1. monoclinic zirconia (P2₁/c, #14), substitutional Os on the Zr site (OsZr), charge -3, spin 1/2, about C1 symmetry, nucleus: Zr with 7 O at 2.10 to 2.25 Å, 2.9 Å from the atom with the most spin: HSE06 (remark: not checked against measurements; this charge is never the stable one) quadrupole interaction constant eQV_zz/h for zirconium-91 -27.3 MHz, electric field gradient asymmetry parameter 0.35
2. ordered Hf₀.₅Zr₀.₅O₂ (Pc, #7), substitutional W on the Hf site complexed with H in an interstitial position (W_Hf–Hᵢ), polar orthorhombic phase, Hf and Zr in alternate (001) planes, charge -1, spin 1, about C1 symmetry, nucleus: Zr with 7 O at 2.04 to 2.26 Å, 3.41 Å from the atom with the most spin: HSE06 (remark: not checked against measurements) quadrupole interaction constant eQV_zz/h for zirconium-91 22.7 MHz, electric field gradient asymmetry parameter 0.71